DFT results

Crystal  Space group  Functional  Shear modulus [GPa]  Young's modulus [GPa]  Poisson ratio  Density [g/cm³]  Hydrostatic bulk modulus [GPa]  Universal anisotropy index
La2NF2  P-3m1  r2SCAN+rVV10  48.3  127  0.31  6.48  111  0.18